Within r2SCAN+rVV10, a neutral O atom on As's site in clean GaAs(111)A-2×2 (1.66 nm² cell) (remark: this method missed its lab check; includes a rearrangement of the surface) is found to have a segregation energy from the sixth atomic layer to the second atomic layer (a fourfold site) (negative if favourable) of -0.10 eV, a segregation energy from the sixth atomic layer to the second atomic layer (a threefold site) (negative if favourable) of -1.14 eV and a segregation energy from the sixth atomic layer to the fourth atomic layer (negative if favourable) of 0.01 eV.